Formula, Space group, System, Functional, Remark, Result
wurtzite GaN with Ca on 16.7% of the cation sites and Zr on 16.7% of the cation sites, -, "(0001) film at -2% biaxial strain, one quasi-random Ga32Ca8Zr8N48 cell, lowest unconstrained path found for polarization reversal in 48 formula units", HSE06 on r2SCAN+rVV10 geometries, not checked against measurements, ferroelectric switching energy barrier 57.7 meV per formula unit
Co, "Fm-3m, No. 225", "adsorbed atomic Cl on the (111) surface, stepped (332) slab, no reconstruction, step type: B (close-packed, triangular microfacet), terrace width: 11.3 Å, coverage: 1 Cl per 7.3 Å of step, site: fcc hollow at step, Co coordination: 2 edge + 1 terrace", PBEsol, not checked against measurements, ΔE vs. lowest-energy terrace site -0.28 eV
ligand-exchange pathway from SiBr3CH3 + Al(CH3)3 to SiBr2(CH3)2 + Al(CH3)2Br in the gas phase, -, -, transition-state theory with Eckart tunneling on PW6B95-D3(BJ)//ωB97X-D3(BJ), not checked against measurements, base-10 logarithm of the limiting high-pressure rate constant k∞ in cm³ molecule⁻¹ s⁻¹ at 100 °C -26.1; base-10 logarithm of the limiting high-pressure rate constant k∞ in cm³ molecule⁻¹ s⁻¹ at 200 °C -23.9; base-10 logarithm of the limiting high-pressure rate constant k∞ in cm³ molecule⁻¹ s⁻¹ at 300 °C -22.4; base-10 logarithm of the limiting high-pressure rate constant k∞ in cm³ molecule⁻¹ s⁻¹ at 400 °C -21.4
SiHI2 on the Si-terminated (111) surface of NiSi2 precovered with 6.1 I/nm², -, slab cell with a surface area of 1.15 nm², r2SCAN+rVV10//rev-vdW-DF2, the same calculation in rev-vdW-DF2 missed its lab check on clean surfaces, "formation energy (gas-phase references: HI, SiH4, H2) -1.72 eV; coverage-induced change in adsorption energy from the clean surface (positive if weaker) 0.88 eV"
non-crystalline In-Ga oxide of metal composition In:Ga = 1:5, -, "O atom (neighbours Ga at 1.89 Å (which has 5 O), Ga at 1.95 Å (6 O), Ga at 2.02 Å (5 O)), defect-free quenched configuration #8, spectral broadening 1 eV, measured ZnO peak used as the energy calibration standard", r2SCAN with a full core hole, such values missed their lab check; a learned potential made the glass, "E_onset (O K-edge, σ = 0.25 Mb) 532.14 eV; O K-edge XAS centroid (528–548 eV) 538.81 eV; energy position of peak 1 of 4 in the O K-edge X-ray absorption near-edge structure 534.1 eV; O K-edge absorption peak energy (2nd of 4 peaks) 536.7 eV; energy of the 3rd of 4 absorption maxima at the oxygen K edge 539.1 eV; O K-edge NEXAFS peak position (4th of 4) 544.5 eV"
"HfO2 in the tetragonal P42/nmc structure with Be replacing 3.12% of the cations, charge-balanced by vacancies on 1.56% of the O sites", -, "coherent with the (111) plane of the polar phase at -2% biaxial strain, in its own most stable orientation, one SQS supercell (Hf31BeO63)", r2SCAN+rVV10, "this method missed its lab check; the tetragonal cell is distorted, and is tetragonal only on average", relative energy (polar Pca2_1 film = 0) -1.0 meV per formula unit
Cr(C6H6)(CO)⁺ + CO + 2e⁻ channel in electron ionization of gas-phase Cr(C6H6)(CO)2, -, -, ωB97M-V//ωB97X-D3(BJ), not checked against measurements; a ground state's spin is unsure, "Eth (thermochemical, 0 K) 6.40 eV"
Al, "Fm-3m, No. 225", "randomly placed Mg atoms on Al sites, 25.0 defects per 100 lattice sites", r2SCAN on PBEsol geometries, -, density of states at the Fermi level 0.38 states/(eV atom)
the reaction Cu(hfac)(vtms)* → Cu(vtms)* + hfac* on Al-terminated θ-CuAl2(001) precovered with 13.7 H per nm², -, "1.83 nm² cell, hfac: hexafluoroacetylacetonate, vtms: vinyltrimethylsilane, SiC5H12", optB88-vdW//rev-vdW-DF2, "the same calculation in rev-vdW-DF2 missed its lab check on clean surfaces' barriers; the surface itself rearranges; the layer rearranges into a higher form than its reference, and a lower one may exist; may include a further rebuilding of the surface", "Ea,app (from the gas-phase reactant) -3.11 eV"
"hydroxylated m-HfO2(-111) with 2.3 terminal OH, 2.3 bridging OH and 2.3 H2O per nm²", -, "C atom (bonded to 3 H and C; C-C 1.49 Å) of intact adsorbed acetylacetone (enol), areal coverage of 0.76 per square nanometer", r2SCAN ΔSCF on r2SCAN+rVV10 geometries, "not checked against measurements; at best metastable, as a reacted form is lower", "C 1s binding energy shift relative to C bonded to 3 H and C in gas-phase Hacac (1.50 Å from its heavy neighbor) -0.50 eV; initial-state part of the C 1s shift (relative to C bonded to 3 H and C in gaseous Hacac, 1.50 Å from its heavy neighbour) 0.67 eV; final-state (screening) part of the C 1s shift (relative to C bonded to 3 H and C in gaseous Hacac, 1.50 Å from its heavy neighbour) -1.17 eV"
ligand-exchange pathway from PtF6 + Al(CH3)2Cl to PtClF5 + Al(CH3)2F in the gas phase, -, -, ωB97M-V//ωB97X-D3(BJ), not checked against measurements; strong spin-orbit coupling is left out, enthalpy of reaction at 298 K -102.1 kJ mol⁻¹; Gibbs free energy change for the reaction at 100 °C and 1 bar -109.5 kJ mol⁻¹; Gibbs free energy change for the reaction at 200 °C and 1 bar -111.5 kJ mol⁻¹; Gibbs free energy change for the reaction at 300 °C and 1 bar -113.5 kJ mol⁻¹; Gibbs free energy change for the reaction at 400 °C and 1 bar -115.5 kJ mol⁻¹
subsurface Cl interstitial in Ta(110), -, "most stable subsurface site within 2.15 Å of the surface, 1.6 Cl per nm²", rev-vdW-DF2, a host atom moved far off its site, signed vertical distance of Cl above the clean slab's top atoms -0.40 Å; shortest Cl–Ta distance 2.31 Å; Bader charge of the chlorine atom -1.09 e
one N atom on freestanding h-BN monolayer with a 4-atom nanopore (one B and its 3 nearest neighbours missing), -, -, r2SCAN+rVV10, "bonds of the sheet break open; only between two bound sites, not for getting free; leaving the opening costs more; changing places with one of the sheet's atoms may be far easier", zero-point correction to the translocation barrier relative to the initial adsorption site -0.01 eV
α-cristobalite SiO2(101) with 4.9 OCH3 per nm², -, "surface C atom (bonded to 3 H, and to Cl of the adsorbate; 0.4 Å above the adsorbate-free surface's top heavy atom) beside reacted BCl3 (split into BCl2 (on O) and CH3Cl (with CH3 from the slab, with no bond to the surface)), coverage 0.61 per nm²", r2SCAN ΔSCF on r2SCAN+rVV10 geometries, "its lab check passed, but had no case like this; other products may be lower", "C 1s binding energy (referenced to the vacuum level of the adsorbate-free surface, calibrated to one measured line) 290.79 eV"
α-Al2O3, "R-3c, No. 167", "C–Zn complex (C_O–Zn_Al), defect charge +2, electron spin 1/2, point symmetry ~C1", r2SCAN on HSE06 geometries, -, N↑ − N↓ summed over all Al atoms 0.06 electrons; N↑ − N↓ summed over all C atoms 0.60 electrons; N↑ − N↓ summed over all O atoms 0.29 electrons; N↑ − N↓ summed over all Zn atoms 0.05 electrons
surface reaction C2(ad) → 2 C(ad) on the Mo5Si3(110) slab terminated by Si atoms, -, -, rev-vdW-DF2, this method missed its lab check, "intrinsic activation energy of the surface step, from the adsorbed reactant 1.73 eV"
β-Ga2O3, C2/m, "Mg on Ga's site next to Sn on Ga's site, charge +1, spin 1/2, on the Ga site with 6 O at a mean 2.00 Å and the Ga site with 6 O at a mean 2.00 Å, about C1 symmetry, nucleus: O with 2 Ga at 1.81 to 1.82 Å and 1 Mg at 1.98 Å, 2.89 Å from the atom with the most spin", r2SCAN on HSE06 geometries, -, nuclear quadrupole coupling constant of ¹⁷O 4.92 MHz; Voronoi spin population of the atom 0.059 electrons
gas-phase protolysis Ru(CH3)Cp(CO)2 + CH3OH → Ru(CH3O)(CH3)(CO)2 + CpH, -, -, r2SCAN-D4//ωB97X-D3(BJ), the same calculation in ωB97M-V missed its lab check on activation energies; the saddle lies below the separated products, "Δ‡H at 298 K (singlet PES, referenced to separated reactants) 96.0 kJ mol⁻¹"
"layered hexagonal ZnO alloyed with Ca (25% of the cation sublattice), flat layers imposed", -, "Zn36Ca12O48 SQS supercell, one configuration, coherent with wurtzite (0001) at +3% biaxial strain", PBEsol, not checked against measurements, relative energy with respect to the wurtzite film 72.1 meV per formula unit
rutile GeO2, P42/mnm, interstitial Ar, HSE06, the carriers may be the host's own; a lower state may be missing; the guest may have taken a host atom's site; this method missed its lab check, highest stable charge q 2 e
"Si(111) bearing one F per top Si atom, following adsorption of 6.9 F per nm²", -, 1.15 nm² slab cell, HSE06//r2SCAN+rVV10, "a rebuilt layer, which a real surface needn't reach; r2SCAN+rVV10 missed its lab check on level shifts", "E_vac(modified) − E_vac(unmodified), each relative to the potential deep in the slab -0.11 eV"
gaseous Ge(O)Me2, -, name: dimethyloxogermanium, binary-encounter-Bethe (BEB) theory on G0W0 levels//ωB97X-D3(BJ), not checked against measurements, Maxwellian electron-impact ionization rate coefficient at Te = 2 eV 2.8e-16 m³/s; Maxwellian electron-impact ionization rate coefficient at Te = 3 eV 2.3e-15 m³/s; Maxwellian electron-impact ionization rate coefficient at Te = 5 eV 1.5e-14 m³/s; Maxwellian electron-impact ionization rate coefficient at Te = 10 eV 7.9e-14 m³/s
surface reaction Si2Cl6(a) → 2 SiCl3(a) on Si-terminated TaSi2 (10-12) precovered with 5.2 I per square nanometre, -, slab cell with a surface area of 1.53 nm², rev-vdW-DF2, "this method missed its lab check on clean surfaces' barriers; only an estimate, as no saddle converged; it binds differently on the clean surface", "ETS(covered) − ETS(clean), both relative to the gas phase 1.57 eV"
gas-phase dissociative ionization e⁻ + ZnCl(NMe2) → ZnCl + NMe2⁺ (rearranged) + 2 e⁻, -, -, r2SCAN-D4//ωB97X-D3(BJ), not checked against measurements, "Eth (thermochemical, 0 K) 8.60 eV"
tungsten silicide WSi2, "I4/mmm, No. 139", W vacancy defect, RPBE + dilute-defect thermodynamics, the same calculation in r2SCAN missed its lab check on diffusion in compounds; may not be converged with the cell's size, "E_f^eff (300 °C, stoichiometric) 1.72 eV; effective defect formation energy E_f,eff from the local Arrhenius slope of concentration at 300 °C, off-stoichiometric with 0.2 at.% excess Si 0.00 eV; effective defect formation energy E_f,eff from the local Arrhenius slope of concentration at 300 °C, off-stoichiometric with 0.2 at.% excess W 4.87 eV"
fluorine substituting for oxygen in amorphous indium zinc oxide with In:Zn = 1:3, -, "substituting for O that had Zn neighbors at 1.93, 2.02 and 2.03 Å and one In at 2.11 Å, Fermi energy at the conduction band edge, with respect to ½F2 and ½O2", r2SCAN, a learned potential made the glass; not checked against measurements; one site in one model, "defect formation energy, q = +1 -1.07 eV"
zinc-blende GeSi, "F-43m, No. 216", "Nb on the Si site, an ordered alloy, charge -1, spin 1, about Td symmetry, nucleus: Nb with 4 Ge at 2.53 Å, part of the defect and with the most spin", PBEsol on HSE06 geometries, -, Voronoi spin population of the atom 1.316 electrons
AlN(0001) with 75% F coverage relative to the top-layer Al sites, -, "surface Al atom (bonded to F and 3 N; 1.7 Å below the adsorbate-free surface's top heavy atom; one of 3 alike) beside intact adsorbed SiMe3Cl, areal coverage of 1.00 per square nanometer", r2SCAN ΔSCF on r2SCAN+rVV10 geometries, "its lab check passed, but had no case like this; the slab has an unscreened polarization field; the slab's own field lowers the top's lines by roughly 0.55 eV against the substrate's; its calibration, in a metal, may not carry over; at best metastable, as a reacted form is lower; a bond of the surface opens", "Al 2p3/2 binding energy (referenced to the vacuum level of the adsorbate-free surface, calibrated to one measured line) 79.73 eV"
gaseous Lu(hmds)(C5Me5)2, -, "from the crystalline phase in P-3 with Z_prim = 6, hypothetical structure borrowing the La analogue's packing", rev-vdW-DF2, -, net dipole moment 2.17 D; average Lu–N bond length 2.209 Å; average Lu–C bond length 2.630 Å
La replacing Hf in the TiN(001)/m-HfO2(010)/TiN(001) stack with 7.5 additional O per square nanometre, -, "site in the monoclinic-phase HfO2 film with 7 O bonds, 8.5 Å from the electrode's outermost plane at interface 1, 9.4×10¹³ cm⁻²", LAK, one site in one model, defect charge state with EF aligned to the electrode Fermi level -1 e; number of electrons transferred from the defect to the electrode (Bader) -0.35; Bader partial charge of La 2.17 e
amorphous In-Ga-Zn oxide (In:Ga:Zn = 1:2:1), -, "Ga atom (bonded to 4 O; 3.97 Å from the defect) at an O vacancy holding one H (charge +1; as H on metal; the missing O was bonded to 1 In and 2 Ga; nearest metals Ga at 1.9 Å, In at 2.1 Å, Ga at 2.4 Å, Zn at 2.8 Å and In at 3.6 Å)", r2SCAN, such values missed their lab check; a learned potential made the glass, quadrupole interaction constant C_Q of the ⁷¹Ga nucleus -17.2 MHz; quadrupole asymmetry parameter η 0.76
oxygen vacancy in amorphous indium–gallium–zinc oxide (In:Ga:Zn atomic ratio 10:1:1), -, "number of atoms: 177, sample index: 1, Fermi level: CBM, reference: ½O2", r2SCAN, a learned potential made the glass; not checked against measurements, "site-minimum formation energy, charge +2 1.01 eV"